Computed values

* gaseous BBr3(thf), thf: tetrahydrofuran: PBE0-D3(BJ) shortest B-Br distance (centre to ligand) 1.983 Å, longest B-Br distance (centre to ligand) 2.009 Å, B-O distance (centre to ligand) 1.554 Å, intrinsic atomic orbital charge on the central B 0.04 e, Bader charge on the central B 1.69 e